Calculated properties

## Pb₃Cd₂S₅ (C2/m, monoclinic), antimony incorporated on the lead sublattice (SbPb) (site 1 of 2), 1 of 9 replaced
r2SCAN results
calculated largest energy gap near the Fermi level: 1.118 eV
calculated HOMO-LUMO gap: 0.000 eV